PbTeO3 (space group P41), (110) surface by r²SCAN+rVV10 -> surface energy 0.5 J/m²
Zr5Ge2Sb2 (space group Cmcm), (100) surface by DFT-r2SCAN -> surface energy 1.1 J/m²